DFT results

| crystal | space group | case | method | remark | result |
|---|---|---|---|---|---|
| Fe3CaO5(130) surface | Cmcm | terminated by CaO over 2 O | r2SCAN+U | - | magnetization integrated within the sphere around each topmost Fe atom 3.84 μB |
| CuSiF6·4H2O(111) surface | P2_1/c | terminated by F over 2 H | r2SCAN+rVV10 | - | magnetization integrated within the sphere around each topmost Cu atom 0.74 μB |
| Cr2TeO6 | P42/mnm | (001) surface, ending in half a plane of TeO2 over CrO2 | r2SCAN+U | - | magnetization integrated within the sphere around each topmost Cr atom 1.49 μB |
| DyCrO4 | I41/amd | (110) surface, ending in 2 O over DyCr | DFT (r2SCAN) | 4f moments left out | magnetization integrated within the sphere around each topmost Cr atom 0.40 μB |